{"formula": "La₆ZnSb₂", "sg": "P6̄2m, hexagonal", "xc": "r²SCAN+rVV10", "log moment slope with log volume": 1.10, "hydrostatic bulk modulus [GPa]": 45.3}
{"formula": "Zr₂Ti₂In₃", "sg": "Cmmm, orthorhombic", "xc": "r2SCAN", "density [g/cm³]": 7.15}
{"formula": "YRu₂IrC", "sg": "P4/mmm, tetragonal", "xc": "r2SCAN", "formation energy [eV/atom]": -0.30}
{"formula": "arsenic trifluoride (AsF₃)", "sg": "Pna2₁, orthorhombic", "xc": "r²SCAN+rVV10", "mean Bader charge (As) [e]": 2.10, "mean Bader charge (F) [e]": -0.70}
{"formula": "C₈H₁₀Br₂MnN₄O₂", "sg": "C2/c, monoclinic", "xc": "r²SCAN+rVV10", "largest spin moment within a sphere [μB]": 4.24}
{"formula": "lithium triniobate (LiNb₃O₈)", "sg": "Cmcm, orthorhombic", "xc": "r²SCAN shifted to the HSE06 gap", "refractive index at long wavelengths": 1.99, "electronic permittivity": 3.98, "refractive index at 589 nm": 2.05, "birefringence at long wavelengths": 0.092, "birefringence at 589 nm": 0.093, "Abbe number": 26}
{"formula": "La₄Mg₃Ni₂", "sg": "P2/m, monoclinic", "xc": "r2SCAN", "volume [Å³/atom]": 27.1}
{"formula": "Ca₆AsP₂I₃", "sg": "C2/m, monoclinic", "xc": "r²SCAN+rVV10", "elastic constant (C11) [GPa]": 78.7, "elastic constant (C12) [GPa]": 21.2, "elastic constant (C13) [GPa]": 20.0, "elastic constant (C22) [GPa]": 78.8, "elastic constant (C23) [GPa]": 20.1, "elastic constant (C33) [GPa]": 58.9}
{"formula": "LiMgP", "sg": "Pnma, orthorhombic", "xc": "r2SCAN", "volume [Å³/atom]": 18.1}
{"formula": "Ag3Zn3Ga2", "sg": "C2/m", "xc": "r2SCAN", "width of hyperbolic range [eV]": 0.00, "mean interband ε2 from 800 to 2500 nm": 53}
{"formula": "Ta₅P₄", "sg": "I4/m, tetragonal", "xc": "r2SCAN", "volume [Å³/atom]": 17.5}
{"formula": "Gd3Mg3Hg2Zn", "sg": "P-62m", "xc": "r2SCAN", "formation energy [eV/atom]": -0.39}
{"formula": "ScMgPd₂", "sg": "Fm3̄m, cubic", "xc": "r2SCAN", "states at the Fermi level per eV per atom of its element (Sc 3d)": 0.92, "states at the Fermi level per eV per atom of its element (Pd 4d)": 0.17}
{"formula": "CaLa₂ZnN", "sg": "P4/mmm, tetragonal", "xc": "r²SCAN+rVV10", "interband ε2 (0.5 eV)": 36, "interband ε2 (0.75 eV)": 22, "interband ε2 (1 eV)": 16, "interband ε2 (1.25 eV)": 10, "interband ε2 (1.5 eV)": 13, "interband ε2 (2 eV)": 12}
{"formula": "YMgAu4", "sg": "C2/m", "xc": "r2SCAN", "states at the Fermi level [per eV per atom]": 0.37}
{"formula": "La₁₆Mg₃Ni₄Al", "sg": "R3m, rhombohedral", "xc": "r2SCAN", "quadrupole coupling size (Al) [MHz]": 1.28, "highest NQR line (Al) [MHz]": 0.385}
{"formula": "KCaZnF₆", "sg": "Imma, orthorhombic", "xc": "r2SCAN", "mean Bader basin volume (K) [Å³]": 20.1, "mean Bader basin volume (Ca) [Å³]": 11.8, "mean Bader basin volume (Zn) [Å³]": 7.4, "mean Bader basin volume (F) [Å³]": 15.2}
{"formula": "CuCrZrS₄", "sg": "Cm, monoclinic", "xc": "r2SCAN", "field gradient Vzz (Cu) [×10²¹ V/m²]": -3.13, "field gradient's asymmetry (Cu)": 0.07, "quadrupole coupling size (Cu) [MHz]": 16.7, "highest NQR line (Cu) [MHz]": 8.34, "field gradient Vzz (Cr) [×10²¹ V/m²]": -2.07, "field gradient's asymmetry (Cr)": 0.30}
{"formula": "Ca₂Co₃O₈", "sg": "P1̄, triclinic", "xc": "r²SCAN+U", "magnetisation [T]": 0.081}
{"formula": "Zr6VIr5", "sg": "Cmmm", "xc": "r2SCAN", "mean Bader basin volume (Zr) [Å³]": 13.2, "mean Bader basin volume (V) [Å³]": 15.0, "mean Bader basin volume (Ir) [Å³]": 23.8}
{"formula": "InAlSeS₂", "sg": "Cmc2₁, orthorhombic", "xc": "r²SCAN+rVV10", "nearest neighbours (Al–S) [Å]": 2.22, "nearest neighbours (Al–Se) [Å]": 2.41, "nearest neighbours (In–S) [Å]": 2.55}
{"formula": "LiSr₂MnH₆", "sg": "Fm3̄m, cubic", "xc": "r²SCAN with spin–orbit coupling", "valence split off energy [eV]": 0.018, "valence spin splitting [meV]": 0.00, "valence spin splitting coefficient α [eV Å]": 0.00, "conduction spin splitting [meV]": 0.00, "conduction spin splitting coefficient α [eV Å]": 0.00}
{"formula": "Sc₅HfRh₆", "sg": "Cmmm, orthorhombic", "xc": "r2SCAN", "wavelength (dip in reflectance) [nm]": 420, "reflectance (dip in reflectance) [%]": 29}
{"formula": "Ti₂VGa₂", "sg": "P4/mbm, tetragonal", "xc": "r2SCAN", "field gradient Vzz (Ti) [×10²¹ V/m²]": 2.09, "field gradient's asymmetry (Ti)": 0.21, "quadrupole coupling size (Ti) [MHz]": 12.5, "highest NQR line (Ti) [MHz]": 2.66, "field gradient Vzz (V) [×10²¹ V/m²]": 1.63, "field gradient's asymmetry (V)": 0.00}